Mo4N3H (space group P63/mmc, no. 194), (30-31)-oriented surface by DFT-PBEsol => surface energy 2.3 J/m2
FeHfTe (space group F-43m), (111) surface, no spin by DFT (r2SCAN) (remark: may be polar) => surface energy 1.6 J/m2